DFT results

Li2ZnF4 (No. 12); r2SCAN; field gradient Vzz (Li) 0.09 ×10²¹ V/m²; field gradient's asymmetry (Li) 0.89; quadrupole coupling size (Li) 0.087 MHz; highest NQR line (Li) 0.049 MHz; field gradient Vzz (Zn) 3.17 ×10²¹ V/m²; field gradient's asymmetry (Zn) 0.47
ScPt2Zn3 (No. 191); r2SCAN; field gradient Vzz (Sc) 8.18 ×10²¹ V/m²; field gradient's asymmetry (Sc) 0.00; quadrupole coupling size (Sc) 43.5 MHz; highest NQR line (Sc) 9.32 MHz; field gradient Vzz (Zn) 8.67 ×10²¹ V/m²; field gradient's asymmetry (Zn) 0.53
BaCu2GeS4 (No. 23); r2SCAN; field gradient Vzz (Ba) 6.08 ×10²¹ V/m²; field gradient's asymmetry (Ba) 0.42; quadrupole coupling size (Ba) 34.7 MHz; highest NQR line (Ba) 17.8 MHz; field gradient Vzz (Cu) -9.80 ×10²¹ V/m²; field gradient's asymmetry (Cu) 0.06
AgGaSiO4 (No. 82); r2SCAN; field gradient Vzz (Si) 0.069 ×10²¹ V/m²; field gradient's asymmetry (Si) 0.00; field gradient Vzz (O) 7.06 ×10²¹ V/m²; field gradient's asymmetry (O) 0.75; quadrupole coupling size (O) 4.37 MHz; highest NQR line (O) 1.20 MHz
CsCoUS3 (Cmcm); r2SCAN+rVV10; field gradient Vzz (Cs) 7.93 ×10²¹ V/m²; field gradient's asymmetry (Cs) 0.57; quadrupole coupling size (Cs) 0.658 MHz; highest NQR line (Cs) 0.136 MHz; field gradient Vzz (Co) 4.60 ×10²¹ V/m²; field gradient's asymmetry (Co) 0.43
Gd2H2IBr3 (P3m1); r2SCAN+rVV10; field gradient Vzz (I) 11.5 ×10²¹ V/m²; field gradient's asymmetry (I) 0.00; quadrupole coupling size (I) 191 MHz; highest NQR line (I) 57.3 MHz
TaMoCo4 (F-43m); r2SCAN; field gradient Vzz (Ta) 0.00 ×10²¹ V/m²; field gradient Vzz (Mo) 0.00 ×10²¹ V/m²; field gradient Vzz (Co) -4.19 ×10²¹ V/m²; field gradient's asymmetry (Co) 0.00; quadrupole coupling size (Co) 42.6 MHz; highest NQR line (Co) 9.13 MHz
Sr2AcNpN4 (No. 10); r2SCAN; field gradient Vzz (Ac) -60.4 ×10²¹ V/m²; field gradient's asymmetry (Ac) 0.63
BiZrSbO6 (No. 163); r2SCAN; field gradient Vzz (Bi) -3.66 ×10²¹ V/m²; field gradient's asymmetry (Bi) 0.00; quadrupole coupling size (Bi) 37.3 MHz; highest NQR line (Bi) 6.22 MHz; field gradient Vzz (Zr) 8.12 ×10²¹ V/m²; field gradient's asymmetry (Zr) 0.00
Zr3AuC2 (No. 194); r2SCAN; field gradient Vzz (C) 0.29 ×10²¹ V/m²; field gradient's asymmetry (C) 0.00
Mg2In6Ga (No. 12); r2SCAN; field gradient Vzz (Mg) -0.15 ×10²¹ V/m²; field gradient's asymmetry (Mg) 0.07; quadrupole coupling size (Mg) 0.736 MHz; highest NQR line (Mg) 0.220 MHz; field gradient Vzz (Ga) 3.47 ×10²¹ V/m²; field gradient's asymmetry (Ga) 0.21
Ca2Ni3Ga4 (No. 69); r2SCAN; field gradient Vzz (Ca) -1.49 ×10²¹ V/m²; field gradient's asymmetry (Ca) 0.85; quadrupole coupling size (Ca) 1.47 MHz; highest NQR line (Ca) 0.290 MHz; field gradient Vzz (Ga) -5.66 ×10²¹ V/m²; field gradient's asymmetry (Ga) 0.05
LaAu3Al (No. 194); r2SCAN; field gradient Vzz (La) -4.54 ×10²¹ V/m²; field gradient's asymmetry (La) 0.00; quadrupole coupling size (La) 22.6 MHz; highest NQR line (La) 4.85 MHz; field gradient Vzz (Al) 0.35 ×10²¹ V/m²; field gradient's asymmetry (Al) 0.00
V2Ir3Al (P4/mmm); r2SCAN; field gradient Vzz (V) 0.82 ×10²¹ V/m²; field gradient's asymmetry (V) 0.42; quadrupole coupling size (V) 1.03 MHz; highest NQR line (V) 0.216 MHz; field gradient Vzz (Al) -0.42 ×10²¹ V/m²; field gradient's asymmetry (Al) 0.06
IrAsTe4 (No. 10); r2SCAN+rVV10; field gradient Vzz (As) 5.52 ×10²¹ V/m²; field gradient's asymmetry (As) 0.98; quadrupole coupling size (As) 41.5 MHz; highest NQR line (As) 23.8 MHz
BaLaSi2 (No. 63); r2SCAN; field gradient Vzz (Ba) -7.92 ×10²¹ V/m²; field gradient's asymmetry (Ba) 0.30; quadrupole coupling size (Ba) 45.2 MHz; highest NQR line (Ba) 23.0 MHz; field gradient Vzz (La) 10.5 ×10²¹ V/m²; field gradient's asymmetry (La) 0.21
Sr3Y2Ge3O12 (No. 230); r2SCAN; field gradient Vzz (Sr) -7.71 ×10²¹ V/m²; field gradient's asymmetry (Sr) 0.57; quadrupole coupling size (Sr) 56.9 MHz; highest NQR line (Sr) 9.22 MHz; field gradient Vzz (Y) 5.21 ×10²¹ V/m²; field gradient's asymmetry (Y) 0.00
Sc4Zn2Al5 (No. 10); r2SCAN; field gradient Vzz (Zn) 4.86 ×10²¹ V/m²; field gradient's asymmetry (Zn) 0.49; quadrupole coupling size (Zn) 14.3 MHz; highest NQR line (Zn) 4.13 MHz
RuAl6 (No. 63); r2SCAN; field gradient Vzz (Ru) 2.55 ×10²¹ V/m²; field gradient's asymmetry (Ru) 0.01; quadrupole coupling size (Ru) 28.4 MHz; highest NQR line (Ru) 8.52 MHz
RbNa2SbF6 (No. 146); r2SCAN; field gradient Vzz (Rb) 2.10 ×10²¹ V/m²; field gradient's asymmetry (Rb) 0.00; quadrupole coupling size (Rb) 6.79 MHz; highest NQR line (Rb) 3.40 MHz; field gradient Vzz (Sb) -24.0 ×10²¹ V/m²; field gradient's asymmetry (Sb) 0.00
MnRh2Se4 (No. 227); r2SCAN; field gradient Vzz (Mn) 0.00 ×10²¹ V/m²; field gradient Vzz (Rh) -3.72 ×10²¹ V/m²; field gradient's asymmetry (Rh) 0.00; field gradient Vzz (Se) -1.50 ×10²¹ V/m²; field gradient's asymmetry (Se) 0.00
Ba3Pd9SbP2 (No. 164); r2SCAN; field gradient Vzz (Sb) -10.4 ×10²¹ V/m²; field gradient's asymmetry (Sb) 0.00; quadrupole coupling size (Sb) 137 MHz; highest NQR line (Sb) 41.0 MHz; field gradient Vzz (P) 2.58 ×10²¹ V/m²; field gradient's asymmetry (P) 0.00
C15H7F3N2OS (No. 2); r2SCAN+rVV10; field gradient Vzz (O) 17.7 ×10²¹ V/m²; field gradient's asymmetry (O) 0.71; quadrupole coupling size (O) 10.9 MHz; highest NQR line (O) 3.04 MHz; field gradient Vzz (S) -28.5 ×10²¹ V/m²; field gradient's asymmetry (S) 0.62
Y4ZnSe3 (Pm-3m); r2SCAN; field gradient Vzz (Zn) 0.00 ×10²¹ V/m²; field gradient Vzz (Se) 4.37 ×10²¹ V/m²; field gradient's asymmetry (Se) 0.00